According to HSE06, on the structure from r2SCAN, KZn2(BO3)F2 (#155) has an electronic permittivity in HSE06 of 2.46.

At the PBEsol level, Ba3Ga3N5 (#15) (temperature: 300) shows a share of the heat-carrying phonons' scattering that is by four-phonon collisions at 300 K by the Boltzmann equation in PBEsol of 11.0 % and a free path beyond which half of the heat is carried at 300 K by the Boltzmann equation in PBEsol of 9.6 nm.

According to r2SCAN+DMFT at 600 K with J = 0 eV and a fixed double counting, Heusler Co2MnGe (j: 0.0, double counting: fixed, bands: r2scan, kelvin: 600) has a resistivity's change with a tenth of the assumed scattering rate of 52 %.

According to HSE06, dysprosium pyrogermanate (#12) has an energy of formation of -2.72 eV per atom.

According to r2SCAN, Li3YS3 (#148) has a shear modulus of 33 GPa and a Young's modulus of 80 GPa.

At the r2SCAN level, GeSi2O6 (#5) shows a density of 3.21 g/cm³, an energy above competing phases of 29 meV/atom and a cohesive energy of 5.95 eV/atom.

At the r2SCAN+U with the gap of HSE06, with independent particles level, Li4Co3Sn3Nb2O16 (Cm) shows a film's extinction coefficient k at 193 nm of 0.85 and a film's refractive index n at 193 nm of 2.29.

According to r2SCAN+rVV10, the (11-20) facet of CaRh3Ge7 (#167) has a surface energy of 1.46 J/m².

According to r2SCAN, BaPdIn6 (#123) has an energy of formation of -0.49 eV per atom.

According to r2SCAN+rVV10, GaGe2As (#122) has a lattice thermal conductivity along a at 300 K by the Boltzmann equation in r2SCAN of 28.05 W/(m K), a lattice thermal conductivity along b at 300 K by the Boltzmann equation in r2SCAN of 28.05 W/(m K), a lattice thermal conductivity along c at 300 K by the Boltzmann equation in r2SCAN of 24.94 W/(m K), a free path beyond which half of the heat is carried at 300 K by the Boltzmann equation in r2SCAN of 188.3 nm, a mean lattice thermal conductivity with one isotope of each element at 300 K by the Boltzmann equation in r2SCAN of 28.34 W/(m K) and a share of the heat-carrying phonons' scattering that is by four-phonon collisions at 300 K by the Boltzmann equation in r2SCAN of 8.9 %.

According to perturbation theory (r2SCAN), RbK2Ag3As2 (R-3m) (temperature: 600, bands: hse06, carriers: holes, doping: 19) has an electronic permittivity, as AMSET was given it of 7.3.

At the Boltzmann equation in r2SCAN, with Hf's mass set to 91.2 level, Hf3Ni3Sb4 (I-43d) (temperature: 300, mass of: Hf, mass: 91.2) shows a share of the lattice thermal conductivity that is tunnelling between modes at 300 K by the Boltzmann equation in r2SCAN, with one element's mass changed of 8.41 %, a share of the heat-carrying phonons' scattering that is by four-phonon collisions at 300 K by the Boltzmann equation in r2SCAN, with one element's mass changed of 4.8 %, a free path beyond which half of the heat is carried at 300 K by the Boltzmann equation in r2SCAN, with one element's mass changed of 29.6 nm, a lattice thermal conductivity along a at 300 K by the Boltzmann equation in r2SCAN, with one element's mass changed of 3.67 W/(m K), a lattice thermal conductivity along b at 300 K by the Boltzmann equation in r2SCAN, with one element's mass changed of 3.67 W/(m K) and a lattice thermal conductivity along c at 300 K by the Boltzmann equation in r2SCAN, with one element's mass changed of 3.67 W/(m K).

At the r2SCAN+rVV10 level, Rb6AlSb3 (#11) shows a density of 3.79 g/cm³, an energy above competing phases of -37 meV/atom and a cohesive energy of 2.28 eV/atom.

According to OFR2, NbNi5Cu2 (#139) has a density of 9.28 g/cm³ and a states at Fermi level of 0.80 per eV per atom.

At the r2SCAN level, V2RuN (#194) shows a net moment of 0.00 μB per atom.

According to r2SCAN, HfZr5Zn4 (#99) has an energy of formation of -0.25 eV per atom.

At the r2SCAN level, FeCo4Al (C2/m) shows a ratio of the second-greatest to the greatest of the three principal plasma energies of 0.93, a share of sunlight that a flat surface absorbs of 36 %, a plasmonic quality −ε1/ε2 at 1064 nm of 0.83, a reflectance at 1064 nm of 74 % and a contrast of the reflectance between polarisations at 1064 nm of 12 points.

According to r2SCAN, the (100) surface of Nb2FeB2 (P4/mbm) has a surface energy of 3.32 J/m².

At the r2SCAN level, Cu2Ga2TeS3 (#5) shows an electronic permittivity by r2SCAN of 8.58.

According to HSE06, inverse spinel zinc orthostannate (#74) has a lattice thermal conductivity in its best direction at 300 K by the Boltzmann equation in HSE06 of 14.26 W/(m K).

According to r2SCAN, fluorite cadmium fluoride (#225) has an electronic permittivity by r2SCAN of 2.65. When CdF2 (Fm-3m) is measured, the electronic permittivity is 2.4 (fluorite).

According to r2SCANh, double perovskite Ca2ScNbO6 has a net moment of 0.00 μB per atom.

According to the Boltzmann equation for a metal (r2SCAN, scaled by Ziman's formula, with PBEsol's spin-orbit correction), Ca2SnGe2 (#127) has a phonon-limited resistivity at 77 K by Ziman's formula in r2SCAN, with any correction for spin-orbit coupling of 7.88 μΩ cm.

According to Meep, on r2SCAN with the gap of HSE06, Ti2VO5 (#15) has a wire-grid extinction ratio at 248 nm of 18.0 dB and a wire-grid transmittance at 248 nm of 55 %.